Calculated properties

According to B2GP-PLYP-D3(BJ)//ωB97X-D3(BJ), gaseous FeF2(CO)4 (name: tetracarbonyldifluoroiron) (remark: not checked against measurements; a ground state's spin is unsure) has a vertical ionization potential of 9.54 eV and an adiabatic ionisation energy of 8.42 eV.
At the ωB97M-V//ωB97X-D3(BJ) level, gaseous MgCl(OH) (name: chloro(hydroxo)magnesium) (remark: not checked against measurements) shows a vertical ionization potential of 11.17 eV, an adiabatic ionisation energy of 10.71 eV, a vertical EA of 0.13 eV, an electron affinity (adiabatic) of 0.56 eV and a vertical electron detachment energy of the anion of 1.22 eV.
According to PBE0-D3(BJ)//ωB97X-D3(BJ), gaseous As(vinyl)2 (name: divinylarsenic) (remark: not checked against measurements) has a vertical ionization potential of 7.44 eV, an adiabatic ionisation energy of 7.41 eV, a vertical EA of 1.15 eV, an electron affinity (adiabatic) of 1.28 eV and a vertical electron detachment energy of the anion of 1.29 eV.
According to r2SCAN-D4//ωB97X-D3(BJ), gaseous ScMe (name: methylscandium) (remark: not checked against measurements; not a one-electron transition, so may not be a spectrum's first strong band) has a vertical ionization potential of 6.07 eV.
According to ωB97M-V//ωB97X-D3(BJ), gaseous GaMe2(NMe3) (name: dimethyl(trimethylamine)gallium) (remark: not checked against measurements) has a vertical ionization potential of 5.78 eV, an adiabatic ionisation energy of 4.68 eV, an electron affinity (adiabatic) of 0.48 eV and a vertical electron detachment energy of the anion of 0.95 eV.
At the r2SCAN-D4//ωB97X-D3(BJ) level, gaseous InMe2(OSiH3) (name: dimethyl(siloxo)indium) (remark: not checked against measurements) shows a vertical ionization potential of 9.07 eV, an adiabatic ionisation energy of 8.52 eV, an electron affinity (adiabatic) of 0.89 eV and a vertical electron detachment energy of the anion of 1.76 eV.
At the CCSD(T)//ωB97X-D3(BJ) level, gaseous NHiPr (name: isopropylaminyl radical) (remark: not checked against measurements) shows a vertical ionization potential of 10.07 eV, an adiabatic ionisation energy to the rearranged cation of 4.89 eV, a vertical EA of 0.62 eV and a vertical electron detachment energy of the anion of 0.82 eV.
At the r2SCAN-D4//ωB97X-D3(BJ) level, gaseous CHF3 (name: trifluoromethane) (remark: this method's mean absolute error is over its lab check's limit) shows a vertical ionization potential of 13.99 eV.
At the PBE0-D3(BJ)//ωB97X-D3(BJ) level, gaseous ReO(OH) (name: hydroxooxorhenium) (remark: not checked against measurements) shows a vertical ionization potential of 8.37 eV, an adiabatic ionisation energy of 8.31 eV, a vertical EA of 1.43 eV, an electron affinity (adiabatic) of 1.63 eV and a vertical electron detachment energy of the anion of 1.92 eV.
At the CCSD(T)//ωB97X-D3(BJ) level, gaseous CrO2H2 (name: dihydridodioxochromium) (remark: not checked against measurements; spin-contaminated) shows a vertical ionization potential of 12.46 eV.
At the CCSD(T)//ωB97X-D3(BJ) level, gaseous SeOF4 (name: tetrafluorooxoselenium) (remark: not checked against measurements) shows a vertical ionization potential of 13.30 eV, an adiabatic ionisation energy of 12.27 eV, a vertical EA of 1.34 eV and a vertical electron detachment energy of the anion of 5.12 eV.
At the B2GP-PLYP-D3(BJ)//ωB97X-D3(BJ) level, gaseous PbI2 (name: lead diiodide) (remark: not checked against measurements) shows a vertical ionization potential of 8.84 eV, an adiabatic ionisation energy to the rearranged cation of 8.53 eV and an electron affinity (adiabatic) of 1.91 eV.
According to B2GP-PLYP-D3(BJ)//ωB97X-D3(BJ), gaseous TaCl5(NMe3) (name: pentachloro(trimethylamine)tantalum) (remark: not checked against measurements) has a vertical ionization potential of 10.42 eV, an ionization energy (adiabatic, cation in loosely held pieces) of 8.50 eV, a vertical EA of 1.83 eV, an electron affinity (adiabatic) of 2.15 eV and a vertical electron detachment energy of the anion of 2.39 eV.
At the B2GP-PLYP-D3(BJ)//ωB97X-D3(BJ) level, gaseous ZnCl(hfac) (name: chloro(hexafluoroacetylacetonato)zinc) (remark: not checked against measurements) shows a vertical ionization potential of 10.63 eV, an adiabatic ionisation energy of 10.13 eV, a vertical EA of 1.63 eV, an electron affinity (adiabatic) of 2.17 eV and a vertical electron detachment energy of the anion of 2.58 eV.
At the PBE0-D3(BJ)//ωB97X-D3(BJ) level, gaseous P(NH2)2 (name: diamidophosphorus) (remark: not checked against measurements) shows a vertical ionization potential of 6.87 eV, an adiabatic ionisation energy of 6.11 eV, an electron affinity (adiabatic) of 0.20 eV and a vertical electron detachment energy of the anion of 0.63 eV.
At the ωB97M-V//ωB97X-D3(BJ) level, gaseous HfCl2(OMe)2 (name: dichlorodimethoxohafnium) (remark: not checked against measurements) shows a vertical ionization potential of 10.73 eV, an adiabatic ionisation energy of 10.08 eV, an electron affinity (adiabatic) of 0.13 eV and a vertical electron detachment energy of the anion of 1.90 eV.
According to B2GP-PLYP-D3(BJ)//ωB97X-D3(BJ), gaseous GeH2(OH2) (name: aquadihydridogermanium) (remark: not checked against measurements) has a vertical ionization potential of 8.42 eV, an adiabatic ionisation energy of 7.64 eV, an adiabatic electron affinity (optimised anion fragmented but still loosely held together) of 0.96 eV and a vertical photodetachment energy of the anion (loosely associated fragments) of 1.46 eV.
According to r2SCAN-D4//ωB97X-D3(BJ), gaseous BClI2 (name: chlorodiiodoborane) (remark: this method's mean absolute error is over its lab check's limit) has a vertical ionization potential of 9.15 eV.
At the B2GP-PLYP-D3(BJ)//ωB97X-D3(BJ) level, gaseous Rh(MeCp)(C2H4)2 (name: bis(ethylene)(methylcyclopentadienyl)rhodium) (remark: not checked against measurements) shows a vertical ionization potential of 7.28 eV and an adiabatic ionisation energy of 6.89 eV.
At the ωB97M-V//ωB97X-D3(BJ) level, gaseous RhH3 (name: rhodium trihydride) (remark: not checked against measurements) shows a vertical ionization potential of 9.34 eV, an adiabatic ionisation energy to the rearranged cation of 8.38 eV, a vertical EA of 0.02 eV, an electron affinity (adiabatic) of 0.56 eV and a vertical electron detachment energy of the anion of 2.86 eV.
According to PBE0-D3(BJ)//ωB97X-D3(BJ), gaseous SiH2(NHtBu) (name: (tert-butylamido)dihydridosilicon) (remark: not checked against measurements) has a vertical ionization potential of 7.12 eV, an adiabatic ionisation energy of 6.28 eV, a vertical EA of 0.23 eV, an electron affinity (adiabatic) of 0.99 eV and a vertical electron detachment energy of the anion of 1.71 eV.
According to B2GP-PLYP-D3(BJ)//ωB97X-D3(BJ), gaseous ReBr5 (name: rhenium pentabromide) (remark: not checked against measurements; spin-contaminated) has a vertical ionization potential of 8.71 eV.
At the PBE0-D3(BJ)//ωB97X-D3(BJ) level, gaseous HfCl2(NH3) (name: amminedichlorohafnium) (remark: not checked against measurements) shows a vertical ionization potential of 6.34 eV, an adiabatic ionisation energy of 5.71 eV, a vertical EA of 0.58 eV, an electron affinity (adiabatic) of 0.61 eV and a vertical electron detachment energy of the anion of 0.79 eV.
At the r2SCAN-D4//ωB97X-D3(BJ) level, gaseous Ru(OAc)3 (name: tris(acetato)ruthenium) (remark: not checked against measurements) shows a vertical ionization potential of 7.82 eV, an adiabatic ionisation energy of 7.60 eV, a vertical EA of 1.28 eV, an electron affinity (adiabatic) of 1.52 eV and a vertical electron detachment energy of the anion of 1.78 eV.